| Compound | Theory | Result |
|---|---|---|
| trigonal Sc2C(0001)/fluorite CaF2(111) interface | r2SCAN+rVV10 | shortest nearest-neighbour distance across the interface 2.22 Å; interface dipole Δ 2.53 eV |
| hexagonal NbAu2(10-10)/SnSe(100) (Pnma) interface | r2SCAN+rVV10 | shortest nearest-neighbour distance across the interface 2.54 Å; interface dipole Δ 0.482 eV |
| cubic ZnS(110)/orthorhombic SrBi2Ta2O9(100) interface, fit 2 | r2SCAN+rVV10 | shortest nearest-neighbour distance across the interface 2.06 Å |
| tetragonal V3B2(100)/tetragonal GeO2(100) interface, fit 3 | r2SCAN+rVV10 | shortest nearest-neighbour distance across the interface 1.39 Å; interface dipole Δ -1.59 eV |
| trigonal PtSe2(0001)/rhombohedral Al2O3(0001) interface | r2SCAN+rVV10 | shortest nearest-neighbour distance across the interface 2.75 Å; interface dipole Δ -0.418 eV |
| Fm-3m Au(111) on F-43m BAs(111)A, fit 3 | r2SCAN+rVV10 | shortest nearest-neighbour distance across the interface 2.15 Å; interface dipole Δ 0.0881 eV |
| CsCl-type HoHg(110)/hexagonal AlN(11-20) interface | r2SCAN+rVV10 | shortest nearest-neighbour distance across the interface 2.25 Å; interface dipole Δ 0.0380 eV |
| cubic HoTl(110)/fluorite CaF2(110) interface | r2SCAN+rVV10 | shortest nearest-neighbour distance across the interface 2.35 Å; interface dipole Δ 3.07 eV |